{"formula": "N occupying the oxygen site in amorphous 1:4:1 In-Ga-Zn oxide", "case": "charge state q = 0, N with Ga neighbors at 1.85 Å, 1.93 Å and 1.97 Å", "xc": "r2SCAN meta-GGA", "remark": "a learned potential made the glass", "net atomic charge of that N from Bader analysis [e]": -1.19}
{"formula": "nitrogen substituting for oxygen in amorphous indium gallium oxide with In:Ga = 1:1", "case": "charge state q = 0, N with one Ga neighbor at 1.89 Å and In neighbors at 2.13 and 2.13 Å", "xc": "r2SCAN meta-GGA", "remark": "a learned potential made the glass", "net atomic charge of that N from Bader analysis [e]": -1.11}
{"formula": "N occupying the oxygen site in amorphous 5:1:6 In-Ga-Zn oxide", "case": "charge 0, with N bonded to Zn at 1.84 Å, Ga at 1.87 Å, In at 2.10 Å", "xc": "r2SCAN meta-GGA", "remark": "a learned potential made the glass", "net atomic charge of that N from Bader analysis [e]": -1.14}
{"formula": "N on O's site in amorphous In-Zn oxide (In:Zn = 1:3)", "case": "charge 0, with N bonded to Zn at 1.94 Å, Zn at 2.10 Å, In at 2.28 Å, In at 2.31 Å", "xc": "r2SCAN meta-GGA", "remark": "a learned potential made the glass", "net atomic charge of that N from Bader analysis [e]": -1.21}
{"formula": "substitutional N at the O site in amorphous Ga2O3", "case": "charge state q = 0, N with Ga neighbors at 1.88 Å, 1.93 Å and 1.96 Å", "xc": "r2SCAN meta-GGA", "remark": "a learned potential made the glass", "net atomic charge of that N from Bader analysis [e]": -1.18}
{"formula": "N occupying the oxygen site in amorphous 1:3:2 In-Ga-Zn oxide", "case": "charge 0, with N bonded to Ga at 1.92 Å, Zn at 1.99 Å, Zn at 1.99 Å, Zn at 2.02 Å", "xc": "r2SCAN meta-GGA", "remark": "a learned potential made the glass", "net atomic charge of that N from Bader analysis [e]": -1.23}
{"formula": "nitrogen substituting for oxygen in amorphous indium gallium oxide with In:Ga = 1:2", "case": "charge state q = 0, N with one Ga neighbor at 1.87 Å and In neighbors at 2.07 and 2.14 Å", "xc": "r2SCAN meta-GGA", "remark": "a learned potential made the glass", "net atomic charge of that N from Bader analysis [e]": -1.14}
{"formula": "nitrogen substituting for oxygen in amorphous indium gallium oxide with In:Ga = 3:1", "case": "defect charge 0, two Ga–N bonds of 1.97 and 1.98 Å and one In–N bond of 2.15 Å", "xc": "r2SCAN meta-GGA", "remark": "a learned potential made the glass", "net atomic charge of that N from Bader analysis [e]": -1.15}
{"formula": "nitrogen substituting for oxygen in amorphous gallium zinc oxide with Ga:Zn = 1:1", "case": "charge 0, with N bonded to Ga at 1.92 Å, Zn at 1.92 Å, Zn at 1.97 Å, Zn at 2.04 Å", "xc": "r2SCAN meta-GGA", "remark": "a learned potential made the glass", "net atomic charge of that N from Bader analysis [e]": -1.26}
{"formula": "N on O's site in amorphous InGaZnO4 of low density (5.53 g/cm³)", "case": "charge 0, with N bonded to Zn at 1.89 Å, Ga at 1.92 Å, Zn at 1.97 Å", "xc": "r2SCAN meta-GGA", "remark": "a learned potential made the glass", "net atomic charge of that N from Bader analysis [e]": -1.17}
{"formula": "substitutional N at the O site in amorphous In2O3", "case": "charge state q = 0, N with In neighbors at 2.13 Å, 2.13 Å and 2.21 Å", "xc": "r2SCAN meta-GGA", "remark": "a learned potential made the glass", "net atomic charge of that N from Bader analysis [e]": -1.14}
{"formula": "nitrogen substituting for oxygen in amorphous indium gallium oxide with In:Ga = 2:1", "case": "charge 0, with N bonded to In at 2.19 Å, In at 2.21 Å, In at 2.25 Å, In at 2.37 Å", "xc": "r2SCAN meta-GGA", "remark": "a learned potential made the glass", "net atomic charge of that N from Bader analysis [e]": -1.16}
{"formula": "nitrogen substituting for oxygen in amorphous indium zinc oxide with In:Zn = 1:2", "case": "charge state q = 0, N with one Zn neighbor at 1.93 Å and In neighbors at 2.08 and 2.10 Å", "xc": "r2SCAN meta-GGA", "remark": "a learned potential made the glass", "net atomic charge of that N from Bader analysis [e]": -1.13}
{"formula": "N occupying the oxygen site in amorphous 3:2:1 In-Ga-Zn oxide", "case": "charge 0, with N bonded to Ga at 1.90 Å, Zn at 1.92 Å, In at 2.15 Å", "xc": "r2SCAN meta-GGA", "remark": "a learned potential made the glass", "net atomic charge of that N from Bader analysis [e]": -1.18}
{"formula": "N on O's site in amorphous In-Zn oxide (In:Zn = 2:1)", "case": "charge 0, with N bonded to In at 2.09 Å, In at 2.15 Å, In at 2.18 Å", "xc": "r2SCAN meta-GGA", "remark": "a learned potential made the glass", "net atomic charge of that N from Bader analysis [e]": -1.11}
{"formula": "N occupying the oxygen site in amorphous 4:2:3 In-Ga-Zn oxide", "case": "charge 0, with N bonded to Ga at 1.90 Å, Zn at 2.00 Å, In at 2.21 Å", "xc": "r2SCAN meta-GGA", "remark": "a learned potential made the glass", "net atomic charge of that N from Bader analysis [e]": -1.13}
{"formula": "N on O's site in amorphous In-Ga-Zn oxide (In:Ga:Zn = 10:1:1)", "case": "charge 0, with N bonded to In at 2.13 Å, Zn at 2.17 Å, In at 2.21 Å, In at 2.32 Å", "xc": "r2SCAN meta-GGA", "remark": "a learned potential made the glass", "net atomic charge of that N from Bader analysis [e]": -1.19}
{"formula": "N occupying the oxygen site in amorphous 1:1:2 In-Ga-Zn oxide", "case": "charge 0, with N bonded to Zn at 2.01 Å, In at 2.10 Å, In at 2.15 Å, Zn at 2.22 Å", "xc": "r2SCAN meta-GGA", "remark": "a learned potential made the glass", "net atomic charge of that N from Bader analysis [e]": -1.18}
{"formula": "N occupying the oxygen site in amorphous 1:2:1 In-Ga-Zn oxide", "case": "defect charge 0, two Ga–N bonds of 1.86 and 1.93 Å and one In–N bond of 2.20 Å", "xc": "r2SCAN meta-GGA", "remark": "a learned potential made the glass", "net atomic charge of that N from Bader analysis [e]": -1.19}
{"formula": "N on O's site in amorphous Ga-Zn oxide (Ga:Zn = 2:1)", "case": "charge 0, with N bonded to Ga at 1.88 Å, Ga at 1.89 Å, Ga at 1.92 Å", "xc": "r2SCAN meta-GGA", "remark": "a learned potential made the glass", "net atomic charge of that N from Bader analysis [e]": -1.17}
{"formula": "N on O's site in amorphous In-Ga oxide (In:Ga = 1:5)", "case": "charge 0, with N bonded to Ga at 1.93 Å, Ga at 1.97 Å, In at 2.17 Å", "xc": "r2SCAN meta-GGA", "remark": "a learned potential made the glass", "net atomic charge of that N from Bader analysis [e]": -1.14}
{"formula": "nitrogen substituting for oxygen in amorphous indium zinc oxide with In:Zn = 1:5", "case": "charge 0, with N bonded to Zn at 1.95 Å, Zn at 1.97 Å, Zn at 2.00 Å, Zn at 2.12 Å", "xc": "r2SCAN meta-GGA", "remark": "a learned potential made the glass", "net atomic charge of that N from Bader analysis [e]": -1.23}
{"formula": "nitrogen substituting for oxygen in amorphous indium zinc oxide with In:Zn = 1:1", "case": "charge 0, with N bonded to Zn at 1.96 Å, Zn at 1.98 Å, Zn at 2.05 Å, In at 2.09 Å", "xc": "r2SCAN meta-GGA", "remark": "a learned potential made the glass", "net atomic charge of that N from Bader analysis [e]": -1.21}
{"formula": "N occupying the oxygen site in amorphous 3:1:1 In-Ga-Zn oxide", "case": "charge 0, with N bonded to Ga at 1.91 Å, Zn at 2.01 Å, In at 2.27 Å", "xc": "r2SCAN meta-GGA", "remark": "a learned potential made the glass", "net atomic charge of that N from Bader analysis [e]": -1.18}
{"formula": "nitrogen substituting for oxygen in amorphous indium zinc oxide with In:Zn = 5:1", "case": "charge 0, with N bonded to In at 2.16 Å, In at 2.18 Å, In at 2.32 Å, In at 2.33 Å", "xc": "r2SCAN meta-GGA", "remark": "a learned potential made the glass", "net atomic charge of that N from Bader analysis [e]": -1.21}
{"formula": "N occupying the oxygen site in amorphous 3:1:2 In-Ga-Zn oxide", "case": "charge state q = 0, N with In neighbors at 2.12 Å, 2.18 Å and 2.22 Å", "xc": "r2SCAN meta-GGA", "remark": "a learned potential made the glass", "net atomic charge of that N from Bader analysis [e]": -1.11}
{"formula": "N occupying the oxygen site in amorphous 2:2:1 In-Ga-Zn oxide", "case": "charge state q = 0, N with In neighbors at 2.07 Å, 2.08 Å and 2.13 Å", "xc": "r2SCAN meta-GGA", "remark": "a learned potential made the glass", "net atomic charge of that N from Bader analysis [e]": -1.12}
{"formula": "N occupying the oxygen site in amorphous 2:1:3 In-Ga-Zn oxide", "case": "charge 0, with N bonded to Zn at 1.92 Å, Zn at 1.99 Å, In at 2.13 Å, In at 2.36 Å", "xc": "r2SCAN meta-GGA", "remark": "a learned potential made the glass", "net atomic charge of that N from Bader analysis [e]": -1.21}